First-principles data

With r²SCAN, we obtain for Ba2CPNIBr (Cm) (1 + 1 superlattice) an average distance between Br and its 4 nearest neighbours of 3.312 Å and an average distance between I and its 4 nearest neighbours of 3.557 Å.